Computed values

When Cu₂Ni₅Mn (I4/mmm) is calculated with BEEF-vdW (remark: doubtful: it includes the strain energy of another functional's geometry), the formation energy is -0.01 eV per atom.
When ordered AlSb₀.₈₇₅As₀.₁₂₅ (Fmm2) is calculated with MS0, the formation energy is -0.30 eV per atom.
When Hg2ZnSeTe2 (P3m1) is calculated with r2SCAN meta-GGA, the formation energy is -0.30 eV per atom.
We ran PET-OMat-S (machine-learned potential) on Sn₂CuPd₂Ni (Immm) and found that its formation energy is -0.27 eV per atom.
When Ga₂In₂B₄AsP₇ (P1) (P1 ordering, 26% unlike pairs) is calculated with PET-OMat-S (machine-learned potential) (remark: doubtful: a label or description may not fit the structure that was computed), the formation energy is -0.11 eV per atom.
We ran r2SCAN meta-GGA on Mg₂Cd₃S₄Se (Imm2) and found that its formation energy is -1.05 eV per atom.
When C3H9Br2IS (C2/c) is calculated with AM05 (remark: doubtful: it includes the strain energy of another functional's geometry), the formation energy is -0.24 eV per atom.
We ran DFT-LDA on Al₄Ni₂IrRu (Pmm2) (remark: doubtful: it includes the strain energy of another functional's geometry) and found that its formation energy is -0.75 eV per atom.
When NbHfSrNaO₆ (P4₂/mmc) is calculated with r2SCAN meta-GGA, the formation energy is -3.25 eV per atom.
When Sn₃In₅AuCu₃ (Cm) is calculated with HSE06 hybrid DFT, the formation energy is -0.07 eV per atom.
We ran TM on ScSH (P-6m2) and found that its formation energy is -1.54 eV per atom.
We ran r2SCAN meta-GGA on AgNi₂Sc₃ (P4/mmm) and found that its formation energy is -0.42 eV per atom.
We ran r2SCAN meta-GGA on Ba2SnBi2 (Cmc21) and found that its formation energy is -0.87 eV per atom.
When Pb2Al2O5 (Immm) is calculated with TPSS (remark: doubtful: it includes the strain energy of another functional's geometry), the formation energy is -1.82 eV per atom.
When TaRb₃Te₄ (I-43m) is calculated with DFT-LDA (remark: doubtful: it includes the strain energy of another functional's geometry), the formation energy is -0.70 eV per atom.
We ran r2SCAN meta-GGA on AuFe (R-3m) and found that its formation energy is 0.22 eV per atom.